Calculations on the titanium molybdenum tin sulfide TiMo2SnS8 (C2/m) (under uniaxial strain of +1.5% in the [100] direction) with DFT (r2SCAN) yield a density of states within about 0.4 eV of the Fermi level of 0.459 states/eV per atom.
Calculations on FeSi-type ruthenium monosilicide (P213) with DFT (LDA) (remark: without LO-TO splitting) yield a highest zone-center phonon frequency of 453 cm-1.
With DFT-PBE, we obtain for Hf5SiN8 (R-3m) (remark: doubtful) a hole mass (harmonic mean over directions) of 0.636 m_e.
Calculations on ordered W0.6Mo0.4N (Cm) (-1% equibiaxial strain in (100)) with WC yield a calculated band gap of 0.0 eV.